Q: What does HISS give for MgBeHg2S4 [I-42m, #121]?
A: The lowest optical phonon at the zone centre (negative if imaginary) is 45.79 cm⁻¹.

Task: estimate the r2SCAN+rVV10 result for TaNbCr4 [I-4m2] (remark: doubtful: it includes the strain energy of another functional's geometry).
Answer: energy of mixing from TaCr2 and NbCr2 in the Fd-3m structure 0.702 meV/atom

Q: What does DFT (r2SCAN) give for BTO [R-3, #148] (at the lattice parameters of BaZrO3)?
A: The static dielectric constant is 32.2.
In the lab, unstrained BaTiO3 (P4mm) shows a static permittivity of 1700 (poled ceramic).

Task: estimate the PET-MAD-S 1.6 (machine-learned potential) result for ZnMg3SeTe3 [Pmm2, #25].
Answer: volume 30.5 Å³/atom

Q: What does HISS give for Sr2Mn2OS2F2 [I4/mmm]?
A: The calculated smallest direct gap is 4.141 eV and the largest spin moment on one atom is 4.271 μB.

Q: What does DFT (PBEsol) give for Cs2PbBrI3 [Immm, #71] (+1.6% (001) biaxial strain, out-of-plane dimension fixed)?
A: The energy relative to the unstrained cell is 2.763 meV/atom and the mean in-plane stress, positive in tension is 0.535 GPa.

Task: estimate the DFT (r2SCAN) result for Al3BP4 [Pmm2, #25].
Answer: density 2.466 g/cm³, mean distance to the nearest neighbour 2.187 Å, lattice constant a 3.675 Å, lattice constant b 7.443 Å, lattice constant c 5.308 Å and mean distance from the Al site to its 4 nearest neighbours 2.352 Å

Q: What does DFT (r2SCAN) give for strontium peroxide [Cmcm, #63] (-3% axial strain along [100] at fixed cross-section)?
A: The lowest optical phonon at the zone centre (negative if imaginary) is 81.62 cm⁻¹, the mean electronic relative permittivity is 2.701 and the long-wavelength refractive index (mean over directions) is 1.644.

Q: What does DFT (PBEsol) give for Na2InBiCl6 [R3]?
A: The elastic Debye temperature is 142.3 K.

Task: estimate the PBEsol+DMFT result for Li3NbTe4 [P-43m, #215].
Answer: largest lasting moment of a d shell in the paramagnet 0.000 μB and largest instantaneous moment of a d shell 1.715 μB

Task: estimate the r2SCAN+D3(BJ)-ATM result for CuAl3P2Se2 [P-4m2, #115] (+2% equibiaxial strain in (001)) (remark: without LO-TO splitting).
Answer: highest zone-center phonon frequency 443 cm-1

Task: estimate the r2SCANh+SOC result for CsRbCaCl4 [I4mm, #107] (+1.2% equibiaxial strain in (001)).
Answer: calculated smallest direct gap 6.383 eV